Calculated properties

| Formula | Symmetry | Theory | Result |
|---|---|---|---|
| orthorhombic Na3AgO2 | #72 | r2SCAN meta-GGA | density 4.00 g/cm³; energy above competing phases -32 meV/atom; cohesive energy 3.13 eV/atom |
| orthorhombic Ba3Al2Sn2 | #71 | r2SCAN meta-GGA | density 4.62 g/cm³; energy above competing phases -12 meV/atom; cohesive energy 3.47 eV/atom; states at Fermi level 0.35 per eV per atom |
| Fr2MnF5 | Cmc21 | r2SCAN+U+rVV10 | density 5.58 g/cm³; energy above competing phases 25 meV/atom |
| trigonal Hf2CS2 | #164 | r2SCAN meta-GGA | density 7.72 g/cm³; energy above competing phases 107 meV/atom; cohesive energy 6.66 eV/atom; states at Fermi level 0.14 per eV per atom |
| orthorhombic Sr2ZnBi2 | #59 | r2SCAN meta-GGA | density 6.45 g/cm³; energy above competing phases 8 meV/atom; cohesive energy 2.78 eV/atom; states at Fermi level 0.024 per eV per atom |
| ZnBe3MnS5 | P3m1 | r2SCAN+rVV10 | density 3.09 g/cm³; energy above competing phases 61 meV/atom; cohesive energy 4.31 eV/atom |
| antiperovskite Ca3TlN | - | DFT (PBE) | density 4.64 g/cm³; energy above competing phases 23 meV/atom; cohesive energy 3.23 eV/atom; states at Fermi level 0.64 per eV per atom |
| hexagonal ThIrC6 | #191 | r2SCAN+rVV10 | density 8.61 g/cm³; cohesive energy 7.72 eV/atom; states at Fermi level 0.346 per eV per atom |
| rhombohedral RbCrS2 | #166 | r2SCAN meta-GGA | density 3.87 g/cm³; energy above competing phases -23 meV/atom; cohesive energy 3.75 eV/atom |
| monoclinic CaNi(SeO3)2 | #14 | r2SCAN+U | density 4.63 g/cm³ |
| cubic Ra2AuBi | #225 | r2SCAN+rVV10 | density 9.33 g/cm³; energy above competing phases 1 meV/atom; cohesive energy 3.35 eV/atom |
| hexagonal Li2BeSi | #194 | DFT (PBE) | density 1.53 g/cm³; cohesive energy 3.08 eV/atom; states at Fermi level 0.10 per eV per atom |